DD-r²SCANH with spin-orbit coupling gives BaGe2S5 (Fd-3m) a calculated VBM–CBM gap of 4.12 eV.

HSE06 hybrid DFT predicts that NaLuTe2 (R-3m, no. 166) has a calculated VBM–CBM gap of 1.88 eV.

r2SCAN meta-GGA gives SmAu4Tl2 (I4/mmm, no. 139) (remark: 4f levels left out) a calculated VBM–CBM gap of 0.00 eV.

r²SCAN+D4 gives GaI3 (gallium(III) iodide) (I222, no. 23) a calculated VBM–CBM gap of 2.48 eV.